Crystal & Symmetry & Method & Bulk-to-shear modulus ratio & Longitudinal sound velocity [km/s] & Transverse sound velocity [km/s] & Average acoustic velocity [km/s] & Debye temperature [K] & Minimum lattice thermal conductivity [W/mK] \\
\hline
CsIn3F10 & Pmma & DFT (r2SCAN) & 1.55 & 4.19 & 2.47 & 2.73 & 327 & 0.82 \\